Simulation summary

1. Tl3ClBr2 [Immm], (100) surface plane, t_film = 11.5 Å: r2SCAN+rVV10 electron affinity χ 3.23 eV
2. ordered ZrSe0.5S0.5 [Imma]: HSEsol theoretical band gap 0.00 eV
3. NbRu3Ge2 [P4/mmm], (101) surface plane, t_film = 11.4 Å: PET-OMAD-S (machine-learned potential) surface energy 2.08 J/m²
4. TaW4Ir5 [P4/mmm], (110) surface plane, t_film = 5.9 Å: optB88-vdW work function Φ 4.63 eV
5. ordered Sc0.25Ga0.25In0.5N [Pm]: PET-OMat-S+D3(BJ) (machine-learned potential) formation energy -0.59 eV per atom
6. Cu2In [Cmcm], (001) surface, 6.4 Å film: r2SCAN (remark: doubtful) average DOS within approximately ±0.2 eV of the Fermi level 0.478 states/eV per atom
7. NiAl3 [Pnma], Mn substituting for Ni, 1 in 8: PBEsol average DOS within approximately ±0.4 eV of the Fermi level 0.358 states/eV per atom
8. La2RhPt3Si4 [P-4m2], Ni substituting for Si (site 3 of 3), 12.5% Ni: r2SCAN cell parameter a 4.242 Å, length of lattice vector c 10.01 Å, average bond length at the dopant site (5 nearest neighbors) 2.555 Å, volumetric strain based on volume per atom -0.158 %
9. In4Ga2Te3Se3 [Cm], sheet, 1 layer: r2SCAN+rVV10 (remark: doubtful) ionization energy 5.48 eV
10. Ga2Al4P3Sb3 [P-4m2], neutral P(Al) (site 1 of 2), 24-atom supercell, referenced to the pure elements: SCAN+rVV10 (remark: doubtful: it includes the strain energy of another functional's geometry) formation energy 2.43 eV
11. Y6GaAs2, slab cut parallel to the (10-10) plane, approximately 14 Å thick, indexed in the ordered unit cell, with La on the outermost Y sites: HSE12s work function Φ 2.75 eV
12. Zr6AuSn [Pm-3], neutral V(Zr), 32 atoms/cell: r2SCAN mean radial shift ⟨Δr⟩ of the defect's first neighbours (negative if inward) -0.020 Å, maximum host-atom displacement 0.235 Å